amorphous 1:1:4 indium-gallium-zinc oxide, Zn atom (bonded to 4 O at 1.95 to 2.06 Å), sample 1, generated by quenching, no defect introduced / LAK on r2SCAN geometries (remark: such values missed their lab check; a learned potential made the glass; the sign means little, as η is near 1) / C_Q (e²qQ/h) of ⁶⁷Zn: 11.7 MHz
low-density amorphous InGaZnO4 (4.75 g/cm³), Zn atom (bonded to 4 O; 3.79 Å from the defect) at interstitial H (charge -1; as a hydroxyl; nearest metals Zn at 2.5 Å, Zn at 2.5 Å, Zn at 3.2 Å, Ga at 3.6 Å and In at 3.6 Å) / LAK on r2SCAN geometries (remark: such values missed their lab check; a learned potential made the glass; metals trap two of the electrons, and in HSE06 such forms are almost never as stable as charge +1) / C_Q (e²qQ/h) of ⁶⁷Zn: -25.8 MHz